Simulation summary

Task: estimate the transition-state theory on HSE06-D3(BJ)//r2SCAN+rVV10 with a CCSD(T) cluster correction result for the etch step (*O)3Si(OCH3) + H2O(g) → (*O)3Si(OH) + CH3OH(g) (H2O replacing OCH3) on α-cristobalite SiO2(101) with 4.9 × 10¹⁴ OCH3 cm⁻² (simulation box with 1.63 nm² in-plane area) (remark: r2SCAN+rVV10 missed its lab check on barriers).
Answer: log10 of the reaction rate per free site in s⁻¹ from the gas phase at 1 Torr and 25 °C -19.9, log10 of the reaction rate per free site in s⁻¹ from the gas phase at 1 Torr and 250 °C -10.6, log10 of the reaction rate per free site in s⁻¹ from the gas phase at 1 Torr and 600 °C -5.6, log10 of the rate constant in s⁻¹ for reaction from the adsorbed state at 25 °C -16.3, log10 of the rate constant in s⁻¹ for reaction from the adsorbed state at 250 °C -4.6 and log10 of the rate constant in s⁻¹ for reaction from the adsorbed state at 600 °C 1.5